Computed values

* 4H-SiC [P63mc, #186], Si-Mg pair (Si_C–Mg_Si), 4H polytype, charge +3, Cs symmetry, local vibrational mode: the 3rd highest of 4, mostly of atoms other than the defect's Si, in a phonon gap: PBEsol at r2SCAN's lattice (remark: its lab check passed, but had no case like this) harm. freq. 657 cm^-1
* amorphous In-Ga-Zn oxide (In:Ga:Zn = 1:1:4), O atom (bonded to 1 In and 3 Zn; 3.97 Å from the defect) at an O vacancy with one H 3.8 Å away (charge -1; as H on metal; the missing O was bonded to 1 In, 1 Ga and 2 Zn; the metals nearest to the vacant site are Zn at 1.6 Å, In at 1.6 Å, Zn at 2.1 Å, Zn at 2.4 Å and Ga at 2.9 Å): LAK on r2SCAN geometries (remark: such values missed their lab check; a learned potential made the glass; it may ionize in a larger cell; metals trap two of the electrons, and in HSE06 such forms are almost never as stable as charge +1) C_Q (e²qQ/h) of ¹⁷O 1.77 MHz
* protonolysis reaction Nb(NH2)Cl4(g) + NH3(g) → Nb(NH2)2Cl3(g) + HCl(g): PW6B95-D3(BJ)//ωB97X-D3(BJ) (remark: the same calculation in ωB97M-V missed its lab check on activation energies; a lower saddle may exist) enthalpy of the singlet transition state relative to the separated reactants at 298 K 52.6 kJ mol⁻¹
* SiO2(101) (α-cristobalite, single SiOH: 4.9 nm⁻²), Sb atom (in C2H6OSSb; bonded to O and S, and to O of the surface) of the adsorbed product of the step O-Sb(OEt)2* + H2S → O-Sb(OEt)(SH)* + EtOH (earlier: Sb(OEt)3 binds at O-H and loses OEt as EtOH), coverage 0.61 per nm²: HSE06 ΔSCF on r2SCAN+rVV10 geometries (remark: its lab check passed, but had no case like this; its calibration, in a metal, may not carry over; the product may have lower forms; less sure, as electrons probably drifted into a level that the hole pulls down) Sb 3d5/2 binding energy (referenced to the vacuum level of the adsorbate-free surface, calibrated to one measured line) 536.34 eV
* first TS of acid hydrolysis of the Ge–O bond of Ge(OGeH3)2(OH)–OGeH3 (GeO2 cluster model) with H3O⁺ in aqueous solution, 3 further explicit waters, etchant at 1 mol/L, associative path; at this point: Ge-O forms and H transfer: B3LYP-D4/C-PCM Ge-O bond distance (bond to the leaving group) 1.855 angstrom, magnitude of the imaginary frequency ν‡ 329 cm^-1, Ge···O distance for the bond being formed 2.363 angstrom, attack angle relative to the bond to the leaving group 178 °
* beta-Si3N4, Ti-C pair (Ti_Si–C_Si), net spin 0 μB at charge 0 and 1 μB at charge -1, in a metastable form at charge 0: HSE (remark: from an extrapolated curve; such barriers missed their lab check, and real ones can be far lower) classical barrier for electron capture at charge state 0 (configuration-coordinate diagram) 1.65 eV
* the reaction HCHO* → CH2* + O* on Ru(0001) precovered with 2.0 CH2CHCHCH2 per nm², 1.02 nm² cell: optB88-vdW//rev-vdW-DF2 (remark: the same calculation in rev-vdW-DF2 missed its lab check on clean surfaces' barriers) forward barrier E_a,fwd, referenced to the adsorbed reactant 0.91 eV, reverse barrier height, E_b,rev, from products at infinite separation on the surface 1.79 eV, coverage-induced shift of the transition-state energy from its clean-surface value, both relative to the gas phase -0.02 eV
* monoclinic ZrO2 [P21/c], Cl on O's site next to Y on Zr's site, charge +1, spin 1/2, on the O site with 3 Zr at a mean 2.09 Å, about C1 symmetry, nucleus: O with 3 Zr at 2.21 to 2.30 Å and 1 Cl at 2.37 Å, with the most spin: HSE (remark: this charge is never the stable one) integrated p spin density inside the atomic PAW sphere 0.637 electrons
* ZnO, Cu on the Zn site (Cu_Zn), charge +1, 2 unpaired electrons, no free-carrier scattering, 1e20 defects/cm³, averaged over directions: HSE06 (partly with r2SCAN force constants) + T-matrix and Boltzmann transport (remark: the same calculation in r2SCAN missed its lab check on dopants that give free carriers; the defect's scattering is probably a little low; leaves out scattering by the defect's spin or reorientation; the change in the bonds probably reaches beyond the atoms calculated; from a small supercell, whose images affect the defect strongly) phonon thermal conductivity degradation (T = 300 K) 33 %, defect-induced thermal resistivity at 300 K 9.1 m K/kW
* gallium zinc oxide (amorphous, 1 Ga per 2 Zn), O atom (bonded to 3 Zn; 2.75 Å from the defect) at an O vacancy with one H 3.8 Å away (charge -1; as H on metal; the missing O was bonded to 2 Ga and 1 Zn; the metals nearest to the vacant site are Zn at 1.7 Å, Ga at 1.8 Å, Zn at 2.1 Å, Zn at 2.4 Å and Zn at 2.8 Å): LAK on r2SCAN geometries (remark: such values missed their lab check; a learned potential made the glass; metals trap two of the electrons, and in HSE06 such forms are almost never as stable as charge +1) C_Q (e²qQ/h) of ¹⁷O 4.96 MHz
* ordered Hf0.5Zr0.5O2 [Cmmm, #65], Mn on the Zr site (Mn_Zr): r²SCAN Q_Bader(Mn), q = +2 2.09 e, Q_Bader(Mn), q = 0 2.04 e, Q_Bader(Mn), q = -1 1.87 e, Q_Bader(Mn), q = -2 1.57 e
* indium gallium oxide (amorphous, 1 In per 1 Ga), O atom (bonded to 3 Ga; 3.86 Å from the defect) at an O vacancy (charge 0; the missing O was bonded to 2 In and 2 Ga; nearest metals In at 2.0 Å, Ga at 2.0 Å, Ga at 2.4 Å, In at 2.9 Å and In at 3.4 Å): r²SCAN (remark: not checked against measurements; a learned potential made the glass; with the core hole its sign may differ) ΔE_B(O 1s, initial state) with respect to the pristine-film O average 0.23 eV, O 1s binding energy shift in the initial-state approximation, relative to the same atom without the defect 0.19 eV
* monoclinic HfO2, La-C pair (La_Hf–C_O), charge -2, spin 1/2, on the O site with 4 Hf at a mean 2.20 Å, about C1 symmetry, nucleus: C with 3 Hf at 2.15 to 2.20 Å and 1 La at 2.37 Å, part of the defect and with the most spin: DD-PBE0 on HSE06 geometries A_iso(¹³C) 34.2 MHz, b(¹³C) (where A∥ = a + 2b) 59.4 MHz, ∫(ρ↑ − ρ↓) dV over the atom's Voronoi cell 0.707 electrons
* two-HF pathway for Al–N cleavage in the Al(OH)2(H2O)-NHAl(OH)2(H2O) model of AlN in aqueous solution, 3 further explicit waters, etchant at 1 mol/L, its parts already together, a path on which the metal first binds the new group: r2SCAN-D4/SMD//B3LYP-D4 (remark: this method missed its lab check; includes the metal's uptake of water; the metal may hold too few waters; forms with a further bridge, which can be much lower, were left out) ΔG_RC relative to isolated reactants (T = 25 °C) -48.1 kJ mol⁻¹, first transition-state free energy referenced to the reactants at infinite separation (aluminum–fluorine bond formation, 25 °C) -30.8 kJ mol⁻¹, ΔG(INT1) at 25 °C relative to separated reactants (scissile bond intact, incoming non-water ligand coordinated to the metal) -84.2 kJ mol⁻¹, ΔG of TS2 vs. separated reactants (Al–F formation, 25 °C) -48.6 kJ mol⁻¹, free energy of the product complex with respect to the isolated reactants at 25 °C -146.2 kJ mol⁻¹
* amorphous indium gallium zinc oxide with an atomic ratio of In:Ga:Zn = 1:3:6, Ga atom (with a share of the trapped electrons; neighbours O at 1.90, 1.94 and 1.99 Å; nearest metal Zn at 2.47 Å; 1.79 Å from the defect) at an O vacancy holding one H (charge -1; as H on metal; the missing O was bonded to 1 Ga and 3 Zn; nearest metals Zn at 1.7 Å, Ga at 1.8 Å, Zn at 2.1 Å, Zn at 2.1 Å and Ga at 3.4 Å): r²SCAN (remark: not checked against measurements; a learned potential made the glass; it may ionize in a larger cell; metals trap two of the electrons, and in HSE06 such forms are almost never as stable as charge +1; without the cell's charged background, about 0.2 eV higher per unit of positive charge; with the core hole its sign may differ) ΔE_B(Ga 1s, initial state) with respect to the pristine-film Ga average -0.22 eV, Ga 1s binding energy shift in the initial-state approximation, relative to the same atom without the defect -0.31 eV
* anatase-phase TiO2 with 1 Ti replaced by Nd and 1 O replaced by F in a cell of 16 formula units, lowest arrangement found, stress-free, space group P1, the ideal anatase cell's axes a ≤ b: PBEsol on r2SCAN+rVV10 geometries (remark: this method missed its lab check) ε_∞ along a 6.27, bb component of the electronic dielectric tensor 6.46, high-frequency dielectric constant along c 5.93
* amorphous In-Zn oxide (In:Zn = 1:1), O atom (of a hydroxyl; neighbours In at 2.19 Å (which has 5 O), In at 2.27 Å (6 O), In at 2.29 Å (6 O); H at 0.987 Å; 0.99 Å from the defect) at interstitial H (charge +1; as a hydroxyl; nearest metals In at 2.6 Å, In at 2.7 Å, In at 2.8 Å, Zn at 3.0 Å and In at 3.1 Å), 1 eV broadening, energy scale calibrated to ZnO's measured peak: r2SCAN with half a core hole (remark: such values missed their lab check; a learned potential made the glass) O K-edge absorption threshold (taken at a cross-section of 0.25 Mb) 532.90 eV, intensity-weighted mean energy of the O K-edge absorption (528–548 eV) 540.00 eV, O K-edge NEXAFS peak position (1st of 2) 534.5 eV, O K-edge absorption peak energy (2nd of 2 peaks) 541.1 eV
* protonolysis reaction GeH2(OH)2(g) + H2O(g) → GeH(OH)3(g) + H2(g): PW6B95-D3(BJ)//ωB97X-D3(BJ) (remark: the same calculation in ωB97M-V missed its lab check on activation energies) enthalpy of the singlet transition state relative to the separated reactants at 298 K 147.8 kJ mol⁻¹
* GaP(110) (clean surface), reaction GaCl3(g) → GaCl2* + Cl* (dissociative adsorption; GaCl2 goes to the P atom and Cl to the Ga atom) at two bonded surface atoms (bare Ga and bare P), 1.25 nm² cell: r2SCAN+rVV10 (remark: its k-points omit Γ, so the gap may be too wide) energy of the slab's highest occupied state with respect to vacuum prior to reaction -5.79 eV, lowest unoccupied orbital energy of the unreacted slab on the vacuum scale -3.92 eV
* the reaction SiN(C(CH3)(NCH(CH3)2))(CH(CH3)2)* → iPr-amd* + Si* on Ni/Si-terminated NiSi(010) (axes b < a < c), iPr-amd: N,N'-diisopropylacetamidinate: harmonic transition-state theory on optB88-vdW//rev-vdW-DF2 (remark: the same calculation in rev-vdW-DF2 missed its lab check on barriers; the surface itself rearranges) log10 k_f(200 °C) in s⁻¹ 6.1, log10 k_f(300 °C) in s⁻¹ 7.2, log10 k_f(400 °C) in s⁻¹ 7.9, log10(k_rev/s⁻¹) at 300 °C, per site at unit coverages 4.5
* initially bare diamond(100), with symmetric dimers (2×1), after adsorbing 1.0 HF per nm², reaction HF(g) → HF(surface, split or whole), 1.01 nm² cell: r2SCAN+rVV10 (remark: this method missed its lab check on metals; r2SCAN+rVV10's magnetism here may be an artefact) average ΔE of reaction over the coverage range from zero to the present coverage -3.28 eV
* interstitial O in a non-crystalline In-Ga-Zn mixed oxide (In:Ga:Zn = 3:1:2 by moles of metal), at a site where it rests at charge 0 as a peroxide ion, with O bonded to Ga at 1.86 Å, In at 2.27 Å, and O bonded to Zn at 2.02 Å, In at 2.32 Å: r²SCAN (remark: a learned potential made the glass; not checked against measurements, and a related check on crystals missed; a single hole may be bound too weakly; one site in one model) effective electron correlation energy (U) -0.45 eV
* the reaction Ir(EtCp)(chd)* → Ir(cyclo[CH2CHCHCHCHCH])(EtCp)* + H* on Ir(111) precovered with 3.7 NH per nm², 1.61 nm² cell, chd: 1,3-cyclohexadiene: rev-vdW-DF2 (remark: this method missed its lab check on clean surfaces' barriers; the layer has a lower arrangement that the search missed; the search may have missed a lower arrangement of the layer; it binds differently on the clean surface) coverage-induced shift of the transition-state energy from its clean-surface value, both relative to the gas phase 0.81 eV
* gas-phase reaction Mo(MeCp)(CO)(NO) + Si(OH)(CH3)(OSiH3)2 → MoH(OSi(CH3)(OSiH3)2)(MeCp)(CO)(NO), second reactant: a molecular model of a silanol beside a methyl; surface modeled: a low-k organosilicate: ωB97M-V//ωB97X-D3(BJ) κ_Eckart (highest TS, 100 °C) 1, κ_Eckart (highest TS, 200 °C) 1, κ_Eckart (highest TS, 300 °C) 1, κ_Eckart (highest TS, 400 °C) 1